Simulation summary

Ag6InAl2 in C2/c by r²SCAN -> states at the Fermi level 0.27 per eV per atom